Simulation summary

- Sn₂GeSi (No. 156), P atom occupying a Si lattice site (next to 1 Ge and 3 Sn), 1 in 8: r²SCAN lattice constant a 4.291 Å, lattice constant c 14.06 Å, mean distance from the doped site to its 4 nearest neighbours 2.586 Å, change in volume per atom 0.029 %
- 4H-NbSe2 (P-6m2), sheet, 1 layer: r²SCAN density of states within about 0.2 eV of the Fermi level 0.909 states/eV per atom
- AuCu2AsSe3S (Cm): LDA density of states within about 0.4 eV of the Fermi level 0.539 states/eV per atom
- Na₆AgAuO₂ (No. 225): PBE calculated band gap 0.7 eV
- L10-ordered MnGa, (101) surface plane, 13.1 Å film: PBEsol net magnetic moment 1.4 μB/atom
- wurtzite gallium(III) phosphide, (101̄0) surface plane, 9.9 Å film: PBE ionization energy 5.2 eV; vs experimental value: GaP (F-43m): ionisation energy 6 eV (approximate)
- InAlNSb (P3m1), (11-20) surface, 3.9 Å film: PBEsol electron affinity 3.6 eV
- Th2AsP (P4/mmm): r²SCAN transverse speed of sound in a polycrystal 1.933 km/s, elastic Debye temperature 225.8 K
- CoBi2SnO6 (R3), neutral O vacancy (site 2 of 2), 30-atom cell: PBEsol net spin moment of the cell 8.919 μB, largest spin moment on one atom 2.534 μB
- PtNiSi₂ (No. 31), (100) surface plane, 5.3 Å film: PBE mean distance to the nearest neighbour 2.305 Å, distance between the film's outermost nuclei 3.393 Å, shortest distance between two atoms 2.248 Å
- In2Sb6Se6TeS5, sheet: PBEsol formation energy -0.3 eV/atom
- ilmenite-type cadmium metastannate: MS2 (remark: doubtful: it includes the strain energy of another functional's geometry) formation energy -1.5 eV/atom
- AlSc₂N₃ (No. 139), (001) surface plane, 19.6 Å film: r²SCAN ionization energy 3.1 eV
- Mo₂ReS₅Se (No. 8), freestanding sheet, 1 layer: PBE+D3(BJ) (remark: doubtful) work function 3.9 eV
- niobium subcarbide (No. 164), (112̄0) surface plane, 4.7 Å film: LDA work function 3.3 eV
- YSc₂N₃ (No. 164), (101̄0) surface plane, 11.3 Å film: LDA density of states within about 0.2 eV of the Fermi level 0.268 states/eV per atom
- CdZn₃O₄ (No. 8), (010) surface plane, 6.6 Å film: PBE ionization energy 6.0 eV
- Ga₅AlN₆ (No. 157), (101̄0) surface plane, 14.3 Å film: PBEsol surface energy 1.9 J/m2
- chalcopyrite copper gallium selenide (No. 122), (110) surface plane, 5.9 Å film: r²SCAN ionization energy 5.5 eV
- titania(B), (001) surface plane, 12.5 Å film: PBEsol electron affinity 4.4 eV; vs experimental value: TiO2 (phase not stated): electron affinity 3.9 eV
- rock salt scandium monophosphide, (001) surface plane, 13.3 Å film: r²SCAN work function 4.5 eV
- gallium monosulfide (No. 187): revPBE hole mass (harmonic mean over directions) 0.481 m_e
- PtPdTe₄ (No. 164): PBEsol lattice constant a 4.040 Å, lattice constant c 10.23 Å
- boric oxide (No. 167), freestanding sheet, 1 layer: r2SCAN+rVV10 ionization energy 7.5 eV
- HfNbO₄ (No. 59), (010) surface plane, 5.4 Å film: LDA (remark: doubtful: it includes the strain energy of another functional's geometry) surface energy 1.6 J/m2
- Sb4SeSTe4 (Pm), sheet, 2 layers: PBE+D3(BJ) (remark: doubtful) ionization energy 4.8 eV
- kesterite copper zinc tin sulfide: PBE calculated widest gap near the Fermi level 0.514 eV, calculated gap between filled and empty levels 0.072 eV
- GaBAs₂ (No. 160), (112̄0) surface plane, 7.4 Å film: SevenNet-0 (machine-learned potential) surface energy 0.3 J/m2
- ScCu₂InO₄ (No. 164), (112̄0) surface plane, 8.1 Å film: HSE06 ionization energy 4.9 eV
- HfTiC₂ (No. 166), neutral Hf antisite on the Ti site, 28-atom cell, from the pure elements: PET-OMat-S (machine-learned potential) formation energy -0.2 eV
- PtPdSe2S2 (Pc), sheet, 2 layers: LDA electron affinity 4.4 eV
- tsumoite (bismuth monotelluride), Se atom occupying a Te lattice site (site 3 of 3), 16.7% Se: GLLB-SC calculated widest gap near the Fermi level 0.229 eV, calculated gap between filled and empty levels 0.229 eV